Relaxed structures from a DFT study of a C dangling bond (backed by three Si, a C adatom over a second-layer C) near the interface of SiO2 on the polar faces of 4H-SiC

They can include metastable forms and reference structures, such as a clean host or a free molecule. Learned potentials proposed many of the starting structures, and made any amorphous part.

A reaction's end (C91H9O63Si120, charge +1), relaxed in r2SCAN:
283
Lattice="11.0972 0 0 -0.4268 11.089 0 -0.8096 0.6209 25.9901" pbc="T T T"
C 4.058 4.635 0.5
C 4.928 1.635 0.644
C 3.169 7.624 0.622
C 7.958 1.04 0.732
C 0.97 5.3 0.722
C 6.156 6.862 0.696
C 8.274 9.026 0.698
C 10.848 0.111 0.758
C 1.883 2.382 0.754
C 10.011 3.05 0.78
C 7.031 3.889 0.773
C 9.181 6.065 0.81
C 0.18 8.288 0.798
C 5.301 9.815 0.78
C 2.315 10.559 0.752
Si 3.623 2.899 1.226
Si 2.752 5.852 1.162
Si 6.593 2.174 1.34
Si 5.736 5.129 1.285
Si 7.851 7.32 1.344
Si 4.875 8.084 1.325
Si 1.894 8.817 1.333
Si 7.031 10.32 1.262
Si 1.456 0.661 1.37
Si 0.602 3.578 1.376
Si 8.736 4.316 1.383
Si -0.228 6.584 1.428
Si 9.98 9.499 1.369
Si 4.031 11.042 1.353
Si 9.631 1.364 1.488
C 2.748 5.842 3.124
C 6.593 2.151 3.232
C 3.617 2.899 3.16
C 5.727 5.111 3.192
C 7.874 7.317 3.231
C 4.877 8.071 3.214
C 1.903 8.804 3.226
C 7.033 10.311 3.189
C 4.033 11.036 3.236
C 1.466 0.669 3.254
C 9.6 1.388 3.327
C 0.616 3.609 3.259
C 8.734 4.356 3.261
C -0.224 6.57 3.285
C 9.998 9.521 3.255
Si 3.182 1.178 3.846
Si 5.308 3.386 3.834
Si 2.336 4.124 3.815
Si 7.436 5.593 3.848
Si 4.447 6.339 3.816
Si 1.494 7.071 3.843
Si 6.591 8.57 3.828
Si 6.169 0.43 3.852
Si 0.208 1.896 3.914
Si 8.297 2.632 3.885
Si 10.443 4.843 3.887
Si 9.58 7.803 3.88
Si 3.604 9.307 3.854
Si 0.618 10.026 3.869
Si 8.725 10.752 3.892
C 5.311 3.381 5.742
C 2.337 4.123 5.736
C 7.441 5.595 5.749
C 4.453 6.341 5.728
C 1.489 7.073 5.746
C 6.591 8.565 5.736
C 6.169 0.421 5.752
C 3.183 1.172 5.753
C 0.199 1.898 5.795
C 8.296 2.633 5.774
C 10.44 4.849 5.774
C 9.584 7.808 5.769
C 3.605 9.305 5.754
C 0.621 10.03 5.768
C 8.725 10.759 5.781
Si 1.482 0.668 6.393
Si 9.58 1.401 6.389
Si 6.584 2.142 6.375
Si 3.611 2.89 6.375
Si 0.633 3.627 6.385
Si 8.726 4.362 6.373
Si 5.729 5.108 6.356
Si 2.758 5.844 6.371
Si -0.221 6.578 6.37
Si 7.867 7.326 6.358
Si 4.882 8.068 6.357
Si 1.905 8.798 6.379
Si 10.012 9.533 6.388
Si 7.014 10.281 6.384
Si 4.036 11.028 6.38
C 7.867 7.332 8.248
C 1.481 0.67 8.287
C 9.579 1.404 8.277
C 6.583 2.136 8.271
C 3.612 2.883 8.28
C 0.633 3.626 8.279
C 8.728 4.362 8.263
C 5.728 5.108 8.254
C 2.753 5.844 8.274
C -0.22 6.581 8.258
C 4.882 8.069 8.257
C 1.904 8.798 8.277
C 10.015 9.538 8.278
C 7.014 10.286 8.281
C 4.035 11.026 8.284
Si 9.161 6.104 8.846
Si 7.874 0.922 8.913
Si 4.885 1.655 8.937
Si 1.911 2.397 8.917
Si 10.023 3.123 8.884
Si 7.005 3.862 8.856
Si 4.022 4.607 8.896
Si 1.05 5.349 8.91
Si 6.157 6.84 8.866
Si 3.185 7.568 8.905
Si 0.197 8.3 8.9
Si 8.3 9.059 8.882
Si 5.308 9.789 8.91
Si 2.333 10.523 8.908
Si -0.658 11.268 8.901
C 6.996 3.86 10.734
C 9.154 6.11 10.723
C 7.881 0.928 10.827
C 1.914 2.401 10.823
C 10.023 3.123 10.786
C 4.011 4.606 10.807
C 1.047 5.343 10.824
C 6.156 6.843 10.767
C 3.189 7.569 10.816
C 0.192 8.288 10.801
C 8.301 9.073 10.782
C 5.31 9.79 10.819
C 2.333 10.521 10.8
C -0.657 11.273 10.794
C 4.89 1.656 10.881
Si 8.714 4.372 11.244
Si 5.725 5.101 11.319
Si 7.875 7.345 11.32
Si 1.483 0.668 11.405
Si -0.251 6.555 11.423
Si 1.898 8.8 11.419
Si 10.023 9.545 11.396
Si 7.015 10.293 11.434
Si 9.595 1.407 11.452
Si 6.618 2.159 11.474
Si 3.603 2.897 11.501
Si 0.625 3.615 11.454
Si 2.752 5.851 11.45
Si 4.889 8.074 11.451
Si 4.024 11 11.48
C 8.679 4.4 13.074
C 5.73 5.106 13.217
C 7.875 7.351 13.244
C 1.498 0.661 13.262
C -0.282 6.505 13.345
C 1.88 8.793 13.294
C 10.023 9.539 13.269
C 7.02 10.298 13.324
C 9.619 1.412 13.395
C 6.659 2.176 13.426
C 0.607 3.593 13.371
Si 7.441 5.62 13.45
C 2.765 5.864 13.36
C 4.904 8.071 13.396
C 4.027 10.982 13.403
C 3.608 2.923 13.479
Si 10.304 4.728 13.936
Si 4.502 6.334 13.921
Si 1.422 7.081 13.918
Si 9.603 7.805 13.858
Si 0.628 10.036 13.892
Si 8.739 10.757 13.927
Si 6.168 0.429 13.982
Si 3.176 1.142 13.971
Si 0.255 1.845 13.984
Si 8.443 2.776 13.979
Si 5.376 3.412 13.97
Si 2.26 4.189 14.043
Si 6.623 8.579 13.961
Si 3.548 9.227 14.043
C 9.379 3.814 15.39
H 1.272 7.167 15.365
O 4.793 6.177 15.534
O 9.486 7.914 15.481
O 0.684 10.193 15.536
O 6.056 0.409 15.594
O 2.971 1.016 15.599
O 0.44 1.626 15.644
O 5.626 3.692 15.577
O 1.956 4.486 15.649
O 6.965 8.573 15.584
O 8.737 10.508 15.561
O 3.332 8.934 15.656
H 8.643 4.495 15.839
Si 8.462 9.005 16.142
Si 1.548 0.526 16.23
H 9.944 3.364 16.199
Si 5.195 4.942 16.523
H 10.356 1.586 17.125
Si 2.393 5.119 17.094
O 2.46 6.735 17.092
Si 3.084 8.239 17.125
Si 6.222 0.728 17.159
O 7.455 1.761 17.306
O 3.877 4.53 17.351
O 4.885 1.446 17.738
O 6.263 5.327 17.659
O 8.736 8.947 17.702
O 4.548 8.169 17.79
O 1.229 11.494 17.828
O 6.085 10.387 17.875
O 9.997 1.472 18.012
O 2.09 9.096 18.069
O 1.507 4.569 18.324
Si 8.588 2.134 18.404
O 8.714 3.757 18.509
O 8.947 6.465 18.68
Si 5.579 9.053 18.656
Si 8.39 7.969 18.946
Si 1.48 10.318 18.951
Si 4.562 2.209 19.14
O 6.778 8.05 19.06
O 3.002 2.602 19.275
Si 5.886 5.042 19.26
O 5.5 3.481 19.374
Si 8.706 5.062 19.476
O 0.062 10.014 19.646
Si 1.887 3.697 19.659
H 4.82 5.918 19.737
O 8.112 1.459 19.794
O 4.846 9.544 19.991
O 7.233 5.226 20.133
O 0.533 2.986 20.192
O 2.508 10.669 20.17
O 4.979 1.157 20.284
O 9.063 8.566 20.27
O 9.808 4.856 20.629
Si 4.06 10.764 20.679
Si 10.088 9.688 20.816
O 2.434 4.655 20.873
Si 8.654 1.162 21.285
Si -0.512 3.592 21.291
O 9.23 10.974 21.291
O 9.527 2.464 21.72
O 1.048 6.703 21.747
O -0.231 9.033 22.076
O 7.347 0.933 22.229
Si 1.65 5.253 22.172
O 4.516 10.673 22.229
O 0.411 4.218 22.49
Si 0.194 7.641 22.755
Si 5.618 11.523 23.08
O 9.965 6.798 23.199
O 2.53 5.518 23.504
O 5.217 1.571 23.84
O 1.142 7.917 24.044
O 8.831 4.462 24.096
O 4.102 3.702 24.22
O 9.765 2.035 24.313
O 5.081 5.989 24.309
O 3.937 8.183 24.265
O 6.68 8.243 24.276
O 2.387 10.117 24.33
O 8.704 10.378 24.328
O 6.152 10.647 24.315
O -0.004 11.235 24.328
O 2.615 1.586 24.364
Si 9.59 5.879 24.467
Si 3.677 5.179 24.602
Si 4.067 2.207 24.75
Si 5.322 7.513 24.815
Si 2.442 8.562 24.76
Si 7.315 9.668 24.833
Si 1.496 11.319 24.897
Si 9.63 11.627 24.881
Si 8.796 3.124 25.04
O 7.446 2.139 25.324
O -0.094 5.663 25.283
O 8.55 6.766 25.352
H 0.992 3.015 25.649
H 6.254 4.498 25.668
H -0.65 8.861 25.692
H 4.46 10.446 25.677

A reaction's end (C91H9O63Si120, charge +1), relaxed in r2SCAN:
283
Lattice="11.0972 0 0 -0.4268 11.089 0 -0.8096 0.6209 25.9901" pbc="T T T"
C 4.06 4.632 0.502
C 4.93 1.631 0.643
C 3.17 7.622 0.624
C 7.96 1.037 0.731
C 0.971 5.298 0.722
C 6.158 6.86 0.696
C 8.276 9.023 0.698
C 10.85 0.108 0.758
C 1.885 2.379 0.754
C 10.012 3.048 0.78
C 7.032 3.886 0.773
C 9.183 6.063 0.811
C 0.183 8.285 0.799
C 5.303 9.812 0.779
C 2.317 10.556 0.753
Si 3.625 2.895 1.226
Si 2.753 5.85 1.163
Si 6.594 2.171 1.34
Si 5.738 5.127 1.287
Si 7.853 7.318 1.345
Si 4.877 8.081 1.326
Si 1.895 8.815 1.335
Si 7.033 10.317 1.262
Si 1.458 0.657 1.371
Si 0.604 3.575 1.375
Si 8.737 4.314 1.383
Si -0.226 6.582 1.428
Si 9.982 9.496 1.37
Si 4.032 11.039 1.354
Si 9.632 1.361 1.487
C 2.75 5.84 3.123
C 6.593 2.147 3.232
C 3.619 2.895 3.159
C 5.728 5.108 3.192
C 7.875 7.315 3.232
C 4.878 8.068 3.214
C 1.904 8.802 3.229
C 7.033 10.307 3.188
C 4.034 11.032 3.238
C 1.468 0.664 3.256
C 9.601 1.384 3.326
C 0.618 3.606 3.258
C 8.735 4.353 3.26
C -0.222 6.568 3.286
C 9.999 9.517 3.256
Si 3.184 1.175 3.848
Si 5.309 3.383 3.834
Si 2.34 4.122 3.813
Si 7.438 5.591 3.848
Si 4.448 6.337 3.816
Si 1.496 7.068 3.844
Si 6.591 8.567 3.83
Si 6.171 0.425 3.853
Si 0.21 1.892 3.911
Si 8.298 2.629 3.882
Si 10.444 4.84 3.884
Si 9.581 7.8 3.882
Si 3.606 9.303 3.857
Si 0.618 10.022 3.872
Si 8.726 10.747 3.89
C 5.312 3.378 5.742
C 2.343 4.123 5.732
C 7.441 5.593 5.747
C 4.453 6.34 5.728
C 1.492 7.07 5.747
C 6.59 8.561 5.737
C 6.17 0.413 5.753
C 3.184 1.17 5.757
C 0.201 1.894 5.791
C 8.297 2.629 5.769
C 10.442 4.846 5.769
C 9.584 7.803 5.771
C 3.607 9.3 5.759
C 0.621 10.026 5.774
C 8.724 10.751 5.777
Si 1.482 0.666 6.395
Si 9.579 1.393 6.378
Si 6.585 2.135 6.37
Si 3.612 2.89 6.378
Si 0.64 3.626 6.374
Si 8.727 4.358 6.367
Si 5.728 5.108 6.354
Si 2.762 5.841 6.376
Si -0.217 6.575 6.368
Si 7.864 7.324 6.359
Si 4.884 8.064 6.365
Si 1.907 8.795 6.384
Si 10.01 9.528 6.393
Si 7.016 10.274 6.389
Si 4.037 11.023 6.382
C 5.726 5.11 8.248
C 7.862 7.33 8.247
C 1.48 0.669 8.291
C 9.579 1.391 8.257
C 6.581 2.126 8.261
C 3.613 2.885 8.286
C 0.645 3.628 8.26
C 8.731 4.356 8.255
C 2.758 5.841 8.283
C -0.215 6.58 8.254
C 4.886 8.063 8.27
C 1.906 8.795 8.282
C 10.01 9.533 8.288
C 7.016 10.278 8.292
C 4.035 11.019 8.287
Si 10.042 3.105 8.845
Si 6.991 3.856 8.833
Si 9.162 6.111 8.829
Si 7.875 0.918 8.907
Si 4.881 1.65 8.933
Si 1.91 2.401 8.919
Si 4.031 4.607 8.914
Si 1.053 5.346 8.91
Si 6.161 6.83 8.885
Si 3.187 7.566 8.915
Si 0.198 8.299 8.901
Si 8.296 9.044 8.905
Si 5.308 9.784 8.918
Si 2.332 10.522 8.913
Si -0.661 11.265 8.9
C 10.054 3.095 10.714
C 6.983 3.847 10.695
C 9.159 6.112 10.695
C 7.881 0.925 10.825
C 1.907 2.411 10.833
C 4.034 4.609 10.832
C 1.051 5.345 10.831
C 6.16 6.827 10.799
C 3.192 7.569 10.829
C 0.193 8.294 10.801
C 8.294 9.038 10.823
C 5.309 9.787 10.831
C 2.327 10.524 10.807
C -0.664 11.273 10.798
C 4.877 1.65 10.871
Si 8.731 4.343 11.097
Si 1.476 0.677 11.41
Si 9.595 1.42 11.437
Si 6.601 2.159 11.446
Si 5.765 5.087 11.381
Si -0.256 6.562 11.407
Si 7.871 7.284 11.372
Si 1.897 8.801 11.425
Si 10.021 9.546 11.398
Si 7.016 10.29 11.439
Si 3.598 2.9 11.5
Si 0.607 3.623 11.457
Si 2.765 5.848 11.463
Si 4.896 8.067 11.467
Si 4.018 10.999 11.483
C 8.754 4.3 12.831
C 1.485 0.687 13.27
C 5.798 5.07 13.279
C -0.295 6.535 13.324
C 7.922 7.429 13.292
C 1.875 8.8 13.303
C 10.039 9.59 13.272
C 7.018 10.333 13.332
C 9.608 1.438 13.426
C 6.615 2.18 13.389
C 0.564 3.631 13.421
C 2.789 5.865 13.377
C 4.919 8.069 13.419
C 4.016 10.985 13.41
C 3.573 2.921 13.472
Si 8.377 2.795 13.88
Si 10.198 4.783 13.871
Si 7.568 5.137 13.862
Si 1.427 7.077 13.918
Si 9.661 7.88 13.869
Si 0.637 10.066 13.9
Si 8.739 10.785 13.942
Si 6.153 0.448 13.981
Si 3.162 1.148 13.977
Si 0.243 1.877 14.007
Si 5.319 3.391 13.983
Si 4.552 6.315 13.952
Si 6.615 8.643 13.979
Si 2.244 4.203 14.063
Si 3.545 9.225 14.051
H 7.741 6.81 14.23
C 8.719 4.302 15.184
H 1.258 7.155 15.364
O 9.521 7.957 15.494
O 0.674 10.223 15.545
O 6.052 0.444 15.594
O 2.959 1.032 15.607
O 5.516 3.633 15.605
O 4.812 6.168 15.571
O 6.979 8.589 15.599
O 8.735 10.533 15.573
O 0.435 1.668 15.665
O 1.977 4.489 15.674
O 3.321 8.941 15.663
Si 1.535 0.553 16.247
Si 8.478 9.031 16.158
H 8.662 4.327 16.268
Si 5.178 4.914 16.55
H 10.408 1.779 17.127
Si 2.384 5.134 17.12
O 2.44 6.75 17.104
Si 3.075 8.248 17.133
Si 6.218 0.751 17.165
O 7.449 1.786 17.317
O 3.866 4.562 17.414
O 6.273 5.278 17.669
O 8.745 8.967 17.718
O 4.881 1.46 17.757
O 4.543 8.178 17.789
O 1.225 11.51 17.843
O 6.078 10.402 17.867
O 10.007 1.523 17.968
O 2.087 9.112 18.076
O 1.488 4.578 18.341
Si 8.599 2.155 18.399
O 8.72 3.78 18.51
Si 5.573 9.067 18.649
O 8.945 6.486 18.697
Si 8.386 7.989 18.958
Si 1.472 10.329 18.96
O 6.773 8.065 19.053
Si 4.551 2.215 19.162
O 2.989 2.604 19.284
Si 5.886 5.038 19.275
O 5.487 3.483 19.42
Si 8.708 5.079 19.488
O 0.052 10.018 19.649
Si 1.876 3.7 19.671
H 4.833 5.936 19.738
O 8.142 1.457 19.784
O 4.837 9.555 19.984
O 7.235 5.23 20.145
O 0.524 2.988 20.208
O 2.495 10.671 20.186
O 4.963 1.16 20.303
O 9.042 8.591 20.288
O 9.812 4.871 20.637
Si 4.05 10.764 20.689
Si 10.086 9.699 20.828
O 2.431 4.655 20.884
Si 8.658 1.172 21.287
Si -0.518 3.603 21.304
O 9.247 10.995 21.31
O 9.508 2.485 21.729
O 1.049 6.706 21.753
O -0.23 9.035 22.08
O 7.342 0.931 22.216
Si 1.648 5.257 22.182
O 4.518 10.661 22.235
O 0.407 4.224 22.502
Si 0.193 7.643 22.76
Si 5.619 11.521 23.078
O 9.963 6.8 23.2
O 2.531 5.521 23.511
O 5.216 1.57 23.834
O 8.832 4.461 24.096
O 1.14 7.918 24.05
O 4.101 3.7 24.219
O 9.765 2.031 24.313
O 5.083 5.986 24.311
O 3.937 8.179 24.266
O 6.679 8.244 24.275
O 2.39 10.115 24.331
O 8.708 10.373 24.328
O 6.159 10.651 24.315
O -0.002 11.233 24.328
O 2.616 1.583 24.364
Si 9.589 5.878 24.469
Si 3.679 5.178 24.605
Si 4.069 2.205 24.748
Si 5.322 7.511 24.816
Si 2.443 8.56 24.763
Si 7.317 9.667 24.834
Si 1.498 11.316 24.898
Si 9.632 11.624 24.882
Si 8.797 3.121 25.04
O 7.445 2.139 25.323
O -0.094 5.663 25.282
O 8.549 6.765 25.353
H 0.994 3.011 25.649
H 6.254 4.496 25.669
H -0.647 8.859 25.693
H 4.46 10.443 25.677

A reaction's end (C91H9O63Si120, charge +1), relaxed in r2SCAN:
283
Lattice="11.0972 0 0 -0.4268 11.089 0 -0.8096 0.6209 25.9901" pbc="T T T"
C 4.058 4.63 0.502
C 4.927 1.629 0.644
C 3.168 7.62 0.624
C 7.957 1.035 0.731
C 0.968 5.296 0.723
C 6.155 6.858 0.697
C 8.273 9.021 0.699
C 10.847 0.106 0.758
C 1.882 2.377 0.755
C 10.009 3.046 0.78
C 7.029 3.884 0.774
C 9.18 6.061 0.811
C 0.18 8.283 0.799
C 5.3 9.81 0.78
C 2.314 10.554 0.753
Si 3.622 2.893 1.227
Si 2.751 5.848 1.163
Si 6.592 2.169 1.34
Si 5.735 5.125 1.288
Si 7.85 7.316 1.346
Si 4.874 8.08 1.327
Si 1.892 8.813 1.335
Si 7.03 10.315 1.262
Si 1.455 0.655 1.371
Si 0.601 3.574 1.375
Si 8.734 4.312 1.383
Si -0.228 6.58 1.429
Si 9.98 9.494 1.37
Si 4.029 11.037 1.355
Si 9.629 1.359 1.487
C 2.747 5.838 3.123
C 6.59 2.146 3.232
C 3.616 2.893 3.159
C 5.725 5.106 3.193
C 7.872 7.313 3.233
C 4.875 8.067 3.215
C 1.901 8.8 3.229
C 7.031 10.306 3.188
C 4.031 11.03 3.238
C 1.465 0.663 3.256
C 9.598 1.382 3.326
C 0.615 3.604 3.258
C 8.732 4.351 3.26
C -0.225 6.566 3.286
C 9.997 9.515 3.256
Si 3.181 1.173 3.848
Si 5.306 3.382 3.834
Si 2.337 4.121 3.813
Si 7.435 5.589 3.848
Si 4.445 6.336 3.817
Si 1.493 7.067 3.845
Si 6.588 8.565 3.83
Si 6.168 0.423 3.852
Si 0.206 1.89 3.912
Si 8.294 2.627 3.882
Si 10.441 4.839 3.885
Si 9.578 7.799 3.882
Si 3.603 9.301 3.858
Si 0.615 10.021 3.872
Si 8.723 10.745 3.891
C 5.309 3.376 5.742
C 2.339 4.121 5.732
C 7.439 5.591 5.747
C 4.45 6.338 5.728
C 1.489 7.069 5.748
C 6.587 8.559 5.737
C 6.167 0.412 5.751
C 3.181 1.168 5.756
C 0.197 1.893 5.792
C 8.293 2.627 5.769
C 10.439 4.845 5.77
C 9.582 7.802 5.771
C 3.603 9.298 5.759
C 0.618 10.025 5.773
C 8.721 10.749 5.778
Si 1.478 0.665 6.394
Si 9.575 1.391 6.379
Si 6.581 2.133 6.37
Si 3.609 2.889 6.377
Si 0.636 3.624 6.374
Si 8.724 4.357 6.368
Si 5.726 5.106 6.355
Si 2.759 5.839 6.376
Si -0.22 6.574 6.368
Si 7.862 7.322 6.36
Si 4.881 8.062 6.365
Si 1.903 8.793 6.384
Si 10.008 9.527 6.394
Si 7.012 10.273 6.389
Si 4.034 11.022 6.381
C 5.723 5.11 8.247
C 7.861 7.328 8.246
C 1.476 0.669 8.291
C 9.573 1.389 8.259
C 6.577 2.125 8.261
C 3.609 2.885 8.285
C 0.639 3.626 8.262
C 8.727 4.355 8.256
C 2.755 5.84 8.284
C -0.217 6.578 8.256
C 4.884 8.061 8.268
C 1.902 8.794 8.285
C 10.009 9.531 8.289
C 7.011 10.276 8.288
C 4.031 11.018 8.285
Si 10.034 3.103 8.846
Si 6.987 3.855 8.835
Si 9.159 6.109 8.831
Si 7.869 0.914 8.91
Si 4.876 1.65 8.931
Si 1.907 2.399 8.917
Si 4.031 4.606 8.914
Si 1.051 5.343 8.906
Si 6.161 6.829 8.888
Si 3.187 7.565 8.914
Si 0.195 8.297 8.904
Si 8.292 9.043 8.903
Si 5.305 9.782 8.918
Si 2.329 10.523 8.909
Si -0.667 11.265 8.901
C 10.045 3.091 10.719
C 6.979 3.846 10.694
C 9.16 6.11 10.698
C 7.87 0.919 10.829
C 1.903 2.409 10.834
C 4.035 4.61 10.83
C 1.052 5.336 10.835
C 6.165 6.829 10.794
C 3.191 7.569 10.828
C 0.19 8.288 10.816
C 8.292 9.043 10.808
C 5.304 9.785 10.83
C 2.323 10.528 10.801
C -0.67 11.275 10.799
C 4.868 1.651 10.867
Si 8.725 4.343 11.103
Si 1.469 0.675 11.407
Si 9.579 1.417 11.447
Si 6.59 2.158 11.439
Si 0.599 3.613 11.445
Si 5.767 5.093 11.393
Si -0.256 6.544 11.383
Si 7.877 7.299 11.397
Si 1.903 8.808 11.417
Si 10.007 9.55 11.397
Si 7.013 10.277 11.446
Si 3.594 2.904 11.502
Si 2.769 5.846 11.458
Si 4.901 8.063 11.469
Si 4.017 11 11.479
C 8.705 4.311 12.838
C 1.476 0.68 13.268
C 5.815 5.08 13.281
C -0.229 6.689 13.311
C 7.908 7.266 13.306
C 1.906 8.844 13.293
C 10.012 9.6 13.27
C 7.013 10.278 13.34
C 9.567 1.451 13.44
C 6.579 2.164 13.379
C 0.565 3.605 13.424
C 2.789 5.868 13.37
C 4.921 8.06 13.418
C 4.016 10.993 13.407
C 3.566 2.932 13.475
Si 7.624 5.431 13.818
Si 8.279 2.812 13.879
Si 10.101 4.483 13.936
Si 4.564 6.305 13.94
Si 1.516 7.152 13.907
Si 9.567 7.906 13.86
Si 0.623 10.061 13.9
Si 8.711 10.787 13.949
Si 6.154 0.419 13.98
Si 3.159 1.155 13.978
Si 0.223 1.838 14.009
Si 5.327 3.417 13.977
Si 6.656 8.529 13.986
Si 2.244 4.209 14.071
Si 3.576 9.241 14.051
H -0.343 6.058 14.25
C 8.651 4.303 15.193
H 1.283 7.172 15.345
O 9.537 7.972 15.49
O 0.672 10.214 15.544
O 6.052 0.438 15.593
O 2.951 1.032 15.607
O 5.506 3.624 15.605
O 4.795 6.164 15.566
O 6.987 8.566 15.616
O 8.725 10.53 15.58
O 0.424 1.652 15.665
O 1.954 4.503 15.675
O 3.327 8.947 15.66
Si 1.532 0.543 16.249
Si 8.476 9.024 16.166
H 8.645 4.312 16.279
Si 5.178 4.912 16.54
H 10.394 1.747 17.128
Si 2.384 5.141 17.122
O 2.436 6.757 17.098
Si 3.081 8.252 17.131
Si 6.217 0.744 17.162
O 7.444 1.783 17.317
O 3.862 4.562 17.406
O 6.269 5.278 17.663
O 8.757 8.961 17.725
O 4.877 1.444 17.758
O 4.546 8.175 17.79
O 1.219 11.506 17.844
O 6.086 10.397 17.865
O 10 1.509 17.977
O 2.091 9.114 18.073
O 1.487 4.586 18.343
Si 8.593 2.148 18.402
O 8.722 3.773 18.51
Si 5.578 9.065 18.649
O 8.946 6.478 18.697
Si 8.389 7.981 18.96
Si 1.472 10.324 18.962
O 6.777 8.061 19.055
Si 4.548 2.21 19.158
O 2.986 2.604 19.276
Si 5.883 5.034 19.266
O 5.486 3.479 19.408
Si 8.705 5.072 19.488
Si 1.876 3.701 19.669
H 4.829 5.93 19.732
O 0.052 10.01 19.651
O 8.132 1.455 19.788
O 4.841 9.558 19.981
O 7.23 5.224 20.14
O 0.523 2.989 20.203
O 2.496 10.666 20.187
O 4.957 1.163 20.307
O 9.046 8.578 20.293
O 9.806 4.865 20.641
Si 4.051 10.762 20.689
Si 10.085 9.692 20.829
O 2.431 4.652 20.885
Si 8.656 1.166 21.288
Si -0.519 3.598 21.303
O 9.242 10.987 21.306
O 9.512 2.476 21.728
O 1.047 6.702 21.753
O -0.229 9.033 22.083
O 7.343 0.927 22.221
Si 1.647 5.253 22.182
O 4.519 10.657 22.234
O 0.407 4.219 22.501
Si 0.192 7.639 22.761
Si 5.617 11.517 23.079
O 9.961 6.797 23.201
O 2.529 5.517 23.512
O 5.213 1.566 23.835
O 8.829 4.459 24.096
O 1.139 7.914 24.051
O 4.101 3.698 24.22
O 9.762 2.029 24.314
O 5.081 5.985 24.311
O 3.935 8.177 24.267
O 6.677 8.241 24.276
O 2.387 10.113 24.331
O 8.705 10.372 24.329
O 6.156 10.649 24.317
O -0.005 11.231 24.329
O 2.613 1.582 24.365
Si 9.587 5.876 24.469
Si 3.677 5.175 24.606
Si 4.066 2.203 24.749
Si 5.32 7.509 24.817
Si 2.441 8.558 24.763
Si 7.315 9.664 24.835
Si 1.495 11.314 24.898
Si 9.629 11.622 24.882
Si 8.794 3.119 25.041
O 7.442 2.137 25.323
O -0.097 5.66 25.283
O 8.547 6.763 25.353
H 0.991 3.009 25.649
H 6.252 4.495 25.669
H -0.65 8.857 25.693
H 4.457 10.441 25.677
